Simulation summary

GaGeSe (space group R3̄m), freestanding sheet, 1 monolayer | r2SCAN+D3(BJ) | cleavage energy: 0.27 J/m2
ilmenite-type LN (space group R3̄), tin on the niobium site, site fraction 1/8 | AM05 | net spin moment of the cell: 0.999 μB | largest spin moment on one atom: 0.175 μB
BaLaRu₂Ge₂ (space group P4mm) | DFT-r2SCAN | density of states within about 0.4 eV of the Fermi level: 0.612 states/eV per atom
YSc₂Cu, thin (110)-oriented layer, ~8 Å thick, indexed on the ordered crystal's axes, outermost Sc replaced by Hf | MS0 | net moment: 0.17 μB/atom
(110)-oriented HfPtNiIn surface (space group F4̄3m), film thickness 11.3 Å | DFT-HSE06 | density of states within about 0.2 eV of the Fermi level: 0.388 states/eV per atom
(010)-oriented V₄NiGa surface (space group Cmmm), film thickness 6.2 Å | HSE12 (remark: doubtful) | work function: 4.41 eV
ordered SrSe₀.₂₅Te₀.₇₅ (space group Cmmm) | PET-OMAD-S (machine-learned potential) | energy of formation: -1.81 eV/atom
V₁₂Pt₃As (space group Pmmm), neutral vanadium vacancy (site 4 of 5), 32 atoms per supercell, pure elements as reference | DFT-HSE06 (remark: doubtful: it includes the strain energy of another functional's geometry) | defect formation energy: 2.96 eV
(101̄0)-oriented K₂Mg₂Si₂O₇ surface (space group P3̄1m), film thickness 4.4 Å | DFT-r2SCAN | ionization energy: 4.37 eV
Ti₂SiAsTe₂ (space group P4̄m2), freestanding sheet, 1 monolayer | rVV10 | density of states within about 0.2 eV of the Fermi level: 0.364 states/eV per atom
Ba2CaTeO6 (space group Fm-3m), (110) surface, 5.9 Å film | HISS+SOC | ionization energy: 6.58 eV
(110)-oriented VW₂Si₆ surface (space group I4/mmm), film thickness 9.0 Å | vdW-DF3-opt1 | density of states within about 0.2 eV of the Fermi level: 0.647 states/eV per atom
Sr₂TiSnO₆ (space group Fm3̄m) | rigid-ion Morse (force field) | bulk modulus: 162 GPa
Ti₅Ni₃ (space group P4/mmm), scandium on the titanium site (14-fold site), site fraction 1/20 | DFT-r2SCAN | substitution energy: 0.31 eV
Ta₃Mo, thin (001)-oriented layer, approximately 11 Å thick, {332} in cubic notation, with tungsten replacing the outermost tantalum | HISS | work function: 4.39 eV
TiPtCoCu (space group P21/m) | EAM (force field) | volume: 13.5 Å³/atom